First-principles data

ZrSn2S3Se3 (P3m1), -0.75% uniaxial strain along [11-20] by sX-LDA → computed band gap 0.96 eV
Au2Ag (I4/mmm) by r2SCAN → formation energy per atom -0.04 eV/atom
Hg6SSeTe4 (P3m1) by PBEsol → volume 32.0 Å^3/atom
ZnSiSb2 (I-42d) by PET-OMAD-S (machine-learned potential) → incompressibility 52 GPa
Sc6InAlN8 (R3m) by PBEsol → lowest Γ-point phonon frequency excluding acoustic modes (imaginary reported as negative) 73.82 cm^-1
Pt8B3C (P4/mmm) by MACE-MPA-0 (machine-learned potential) → volume 13.1 Å^3/atom
WZnAl2 (I-4m2) by r2SCAN → formation energy per atom -0.12 eV/atom
Ti2FeCoAl8 (I4/mmm) by PET-OMat-S (machine-learned potential) → elastic stiffness coefficient c44 115.8 GPa, Poisson's ratio from the Hill-averaged bulk and shear moduli 0.269, longitudinal sound velocity v_l (polycrystalline) 7.081 km s⁻¹, polycrystalline transverse sound velocity 3.982 km s⁻¹, θ_D^el 541.2 K
Sn7C (Pmm2), +0.75% uniaxial strain along [001] by PBEsol → volume 29.2 Å^3/atom
Sb3O4I (P4/mmm) by LDA → volume 17.2 Å^3/atom
Pb2MnTeO6 (Fm-3m) by r2SCAN (remark: not the ground state) → computed band gap 0.75 eV
AuAl (P6/mmm) by PBEsol → near-Fermi-level density of states (DOS, window half-width ≈ 0.2 eV) 0.367 states/eV per atom
tialite (aluminum titanate) by LDA → computed band gap 2.96 eV
Zr2As2O (C2/m) by PBEsol → formation energy per atom -1.59 eV/atom
Cu2HgSnSTe3 (Cm) by HSEsol → volume 27.0 Å^3/atom
NiAuAg2 (R3m) by EAM (force field) → shear modulus (VRH average) 35.43 GPa, Hill Young's modulus E_H 96.85 GPa, elastic stiffness coefficient c11 186.7 GPa, elastic stiffness coefficient c12 100.2 GPa, elastic stiffness coefficient c13 83.43 GPa, elastic stiffness coefficient c33 183.5 GPa
Ti2MoAl (P4/mmm) by PBEsol → incompressibility 146 GPa
SnC2N4 (Pn-3m) by PBEsol → CBM effective mass 1.26 m_0
Al2B2AsBi3 (C2), same cell size and shape as Ga2B2AsBi3 by PBEsol → lowest Γ-point phonon frequency excluding acoustic modes (imaginary reported as negative) 54.26 cm^-1
ω-Nb (P6/mmm) by mBEEF → computed band gap 0.00 eV [experiment: Nb (phase not stated): band gap = 0 eV (a metal, no gap)]
PbMg3SeTe3 (P3m1) by HSE06 → volume 34.6 Å^3/atom
SrLa (P-3m1) by PBEsol → formation energy per atom 0.10 eV/atom
BiAsSe3 (R3m), under an applied pressure of 3 GPa by r2SCAN+D3(BJ) → lowest Γ-point phonon frequency excluding acoustic modes (imaginary reported as negative) 48.51 cm^-1
V6N (P-31m), same cell size and shape as Mn6N by PBEsol (remark: without LO-TO splitting) → ω_max(Γ) 861 cm^-1
Cd3In2GaP3Se3 (Cm), under an applied pressure of 3 GPa by PBEsol+D3 → computed band gap 0.65 eV
Cu6SnWSe4S4 (Imm2), biaxial ε_∥ = +2.4%, (010) plane by r2SCAN → lowest Γ-point phonon frequency excluding acoustic modes (imaginary reported as negative) 50.88 cm^-1
Ni2AgCuIn2 (P3m1), biaxial ε_∥ = -2%, (11-20) plane by SevenNet-l3i5 (machine-learned potential) → total energy per atom referenced to zero strain 4.804 meV per atom, mean in-plane stress σ_∥ (positive = tensile) -2.555 GPa
gallium selenide (Fm-3m) by rev-vdW-DF2 → near-Fermi-level density of states (DOS, window half-width ≈ 0.2 eV) 0.430 states/eV per atom, mean Fermi velocity ⟨v_F⟩ 9.548 10⁵ m/s, energy relative to the R-3m phase 162.3 meV per atom
Ti3Mo3Ge2Si (P-62m), uniaxial strain ∥ [0001]: -1% by HSE06 → volume 15.2 Å^3/atom
Ba2CaPb3S6 (C2/m) by r2SCAN+rVV10+SOC → mixing energy relative to CaPbS2 and BaPbS2 in the R-3m structure 10.39 meV per atom
MgLa2Ga3 (P4/mmm) by r2SCAN (remark: without LO-TO splitting) → ω_max(Γ) 215 cm^-1
double perovskite strontium aluminum tantalate (Fm-3m), under an applied pressure of 2.5 GPa by HSE06 → computed smallest valence-to-conduction band gap at the same k-point 5.230 eV